DFT results

When the (001) surface plane of Ga<sub>4</sub>SiO<sub>8</sub> in C2/m, monoclinic (22.6 Å slab) is calculated with BEEF-vdW, the calculated smallest direct gap is 1.328 eV.

When the (110) surface plane of Heusler AlTiZr<sub>2</sub> (4.8 Å slab) is calculated with DFT (PBEsol), the surface energy is 1.73 J/m².

We ran HSE06 hybrid DFT on substitutional In on the Ga site (In<sub>Ga</sub>) (11-fold site) in Ga<sub>5</sub>ZnY in P4/mmm, tetragonal (sublattice concentration 1/20) and found that its density of states within about 0.4 eV of the Fermi level is 0.301 states/eV per atom.

We ran DFT (PBEsol) on substitutional Cu on the Ni site (Cu<sub>Ni</sub>) in NiMgSi<sub>3</sub> in C2/m, monoclinic (sublattice concentration 1/10) and found that its lattice constant a is 3.749 Å, its lattice constant b is 21.32 Å, its lattice constant c is 3.809 Å, its mean distance from the doped site to its 5 nearest neighbours is 2.306 Å and its change in volume per atom is 0.317 %.